First-principles data

elementary step acacH* → acac* + H* on the (100) surface of rhodium, Hacac: acetylacetone (enol), acac: acetylacetonate
functional: optB88-vdW//rev-vdW-DF2
remark: the same calculation in rev-vdW-DF2 missed its lab check
E_TS − E_IS, with the adsorbed reactant as initial state: 0.93 eV
transition-state level on the energy profile, with the gas-phase reactant as zero: -1.18 eV

amorphous In-Zn oxide (In:Zn = 2:1), In atom (bonded to 5 O; 2.82 Å from the defect) at interstitial H (charge -1; as a hydroxyl; nearest metals Zn at 2.4 Å, Zn at 2.6 Å, In at 2.7 Å, In at 2.8 Å and In at 2.8 Å)
functional: HSE06 on r²SCAN geometries
remark: such values missed their lab check, which had only other elements; a learned potential made the glass; it may ionize in a larger cell; metals trap two of the electrons, and in HSE06 such forms are almost never as stable as charge +1
indium-115 quadrupolar coupling C_Q: -99 MHz

BN [F-43m], carbon–vacancy defect pair (C_N–V_B), charge -1, spin 1/2, about Cs symmetry, nucleus: N with 4 B at 1.56 to 1.59 Å, 2.48 Å from the atom with the most spin, mean of 2 alike
functional: PBEsol on HSE06 geometries
a_iso(¹⁴N): 4.82 MHz
dipolar hyperfine coupling T of ¹⁴N (A∥ = A_iso + 2T): 2.00 MHz
e²Qq/h (¹⁴N): 0.06 MHz
local spin population from Voronoi analysis: 0.032 electrons

a-InGaZnO4 (cooling rate 270 K/ps), O atom (bonded to 1 In and 2 Ga; 2.63 Å from the defect) at interstitial H (charge +1; as a hydroxyl; nearest metals Ga at 2.4 Å, Zn at 2.5 Å, Ga at 3.2 Å, Ga at 3.3 Å and In at 3.4 Å)
functional: r2SCAN
remark: not checked against measurements; a learned potential made the glass; without the cell's charged background, about 0.2 eV higher per unit of positive charge; with the core hole its sign may differ
initial-state O 1s binding energy relative to the average for oxygen in the defect-free film: -0.46 eV
initial-state O 1s core-level binding energy shift relative to the same atom in the defect-free structure: -0.10 eV

amorphous In-Ga-Zn oxide (In:Ga:Zn = 1:3:6), metal atom (of those within 4 Å) whose 1s level changes most at interstitial H (charge +1)
functional: HSE06 ΔSCF on r²SCAN geometries
remark: not checked against measurements; a learned potential made the glass; some sites include a lasting rearrangement of the glass
1σ of the Ga 2p CLS (N = 6 sites with Ga as that atom): 0.21 eV

CHCCHCHCHC adsorbed on the Al/Ru-terminated RuAl(110) surface
functional: rev-vdW-DF2
remark: this method missed its lab check
formation energy relative to CH4(g) and H2(g): 5.59 eV

cubic Y2O3 [Ia-3], Hf on Y's site next to a vacancy of Y, charge -1, spin 1/2, on the Y site with 6 O at a mean 2.28 Å and the Y site with 6 O at a mean 2.28 Å, about C1 symmetry, nucleus: Y with 6 O at 2.21 to 2.37 Å, 2.28 Å from the atom with the most spin
functional: r²SCAN on HSE06 geometries
remark: this charge is never the stable one; the isotropic part lacks core polarization
A_iso(⁸⁹Y): 7.76 MHz
Y-89 axial HFCC b (A∥ = a_iso + 2b): -0.18 MHz

the aqueous cleavage of the Si-O bond of Si(CH3)F2-OSiH3 (a cluster model of a low-k organosilicate) by HF, 3 further explicit waters, etchant at 1 mol/L, associative path
functional: PBE0-D3(BJ)/SMD//B3LYP-D4
remark: this method missed its lab check
Gibbs energy of activation at 25 °C taken as the largest increase from the reactants or any preceding minimum: 56.0 kJ mol⁻¹
log10 of the pseudo-first-order Eyring rate constant per bond in s⁻¹ at 25 °C and 1 mol/L etchant: 3.0